* Cl at the Σ17 (530)[001] symmetric tilt grain boundary in bcc Mo, one solute atom per 0.87 nm²: RPBE (remark: the same calculation in r2SCAN missed its lab check) min E_seg vs. substitutional solute in bulk Mo (E_seg < 0: segregation favored) -1.77 eV
* Ru at the coincidence interface of Mo(001) with TiN(001), one solute atom per 0.79 nm², matched at 8:9 surface cells, rotated by 45°, TiN strained by -0.7% and -0.7%: DFT-r2SCAN (remark: not checked against measurements; an idealized interface, with no sites tried inside the TiN) min E_seg vs. substitutional solute in bulk Mo (E_seg < 0: segregation favored) -2.03 eV